- trigonal TiMoC [#156], B atom occupying a C lattice site (B_{C}), 1-in-9 replacement: MACE-MPA-0 (machine-learned potential) substitution energy E_sub 0.6 eV
- orthorhombic Ge2Si3 [#44], Ga atom occupying a Ge lattice site (Ga_{Ge}) (site 2 of 4), 1-in-12 replacement: PET-OMat-S (machine-learned potential) substitution energy E_sub 0.3 eV
- orthorhombic Al2NP [#21], Se atom occupying a P lattice site (Se_{P}), ε_biaxial = +0.8%, strain plane (110) in the ordered-cell basis, doping level 1/8: SevenNet-0 (machine-learned potential) substitution energy E_sub -0.6 eV
- Ge3Si3N8 [P31c], Sb substituting for Ge, 1 in 6: DFT (PBEsol) substitution energy E_sub 3.8 eV
- SiGe [P3m1], Sb substituting for Ge (site 1 of 3), 1 in 12: DFT (PBE) (remark: doubtful: it includes the strain energy of another functional's geometry) substitution energy E_sub 1.0 eV
- CdZn3O4 [P3m1], Ga substituting for Zn (site 2 of 3), 1 in 12: PET-OMat-S (machine-learned potential) substitution energy E_sub -0.5 eV
- 1T-tin(IV) sulfide, Sb atom occupying a Sn lattice site (Sb_{Sn}), -1.2% biaxial strain in the (0001) plane, 1/9 doping: DFT-LDA substitution energy E_sub 1.1 eV
- rhombohedral KLiTa2O6 [#146], Sr atom occupying a K lattice site (Sr_{K}), 1-in-4 replacement: SevenNet-0 (machine-learned potential) substitution energy E_sub -2.2 eV
- Ga3AsSb2 [I-4m2], Sn substituting for As, 1 in 5: r2SCAN meta-GGA substitution energy E_sub 1.1 eV
- orthorhombic CuBiSCl2 [#63], I atom occupying a S lattice site (I_{S}), 1-in-6 replacement: PBE+D3(BJ) substitution energy E_sub 1.0 eV
- willemite-II silicon nitride, O atom occupying a N lattice site (O_{N}), 1-in-16 replacement: DFT (PBEsol) (remark: doubtful: it includes the strain energy of another functional's geometry) substitution energy E_sub 0.8 eV
- tetragonal Cu2InGaSe4 [#82], Hg atom occupying a Ga lattice site (Hg_{Ga}), 1-in-4 replacement: DFT (PBE) substitution energy E_sub 1.2 eV
- orthorhombic thorium diantimonide (ThSb2) [#67], Pb atom occupying a Sb lattice site (Pb_{Sb}) (5-fold site), +1.5% biaxial strain in the (110) plane, 1/16 doping: PET-MAD-S 1.6 (machine-learned potential) substitution energy E_sub 1.7 eV
- orthorhombic titania (TiO2) [#20], F atom occupying an O lattice site (F_{O}) (site 3 of 3), 1-in-24 replacement: DFT (PBEsol) (remark: doubtful: it includes the strain energy of another functional's geometry) substitution energy E_sub 0.7 eV
- HfSiC2 [P3m1], P substituting for C (next to 1 Si), 1 in 16: DFT (PBE) substitution energy E_sub 1.7 eV
- trigonal NbWSSe3 [#156], P atom occupying a S lattice site (P_{S}), 1-in-4 replacement: PBE+D3(BJ) substitution energy E_sub 1.6 eV